How well do first-principles methods describe CoMnO3 (R-3)?

### Lattice constant c
| source | value | notes |
|---|---|---|
| expt. | 13.71 Å | ilmenite, 298 K |
| PBE+U | 13.86 Å | calculated |
| GGA-PBE | 13.85 Å | calculated |
| r²SCAN | 13.64 Å | calculated |
| GGA-PBEsol | 13.65 Å | calculated |